## hafnon (HfSiO₄), P atom occupying a Si lattice site adjacent to a B atom occupying a Si lattice site, charge 0, atom: P with 4 O at 1.54 Å, part of the defect
r2SCAN ΔSCF results
remark: such values missed their lab check, which had only other elements
P 2p core-level shift with respect to P_Si in the +1 charge state: -0.27 eV
initial-state contribution to the P 2p core-level shift relative to substitutional P on the Si site in charge state +1: -0.27 eV
P 2p XPS shift due to final-state effects (referenced to phosphorus substituting for silicon in the +1 charge state): 0.00 eV

## GaP, phosphorus–gallium divacancy, charge -2, atom: P with 3 Ga at 2.31 to 2.32 Å, 2.1 Å from the defect
PBEsol ΔSCF on r2SCAN geometries results
remark: such values missed their lab check, which had only other elements; one k-point can split like atoms by about 0.3 eV
P 2p core-electron binding energy shift (ΔCEBE) relative to the pristine lattice: -1.33 eV